r²SCAN+rVV10 run on CoCp(CO)2 adsorbed on hydroxylated monoclinic HfO2(001), with 7.6 bridging OH per nm², undissociated, 0.95 molecules/nm² finished: shortest O(adsorbate)-Hf(surface) bond length = 2.57 angstrom, maximum change in Co–C bond length upon adsorption = 0.019 angstrom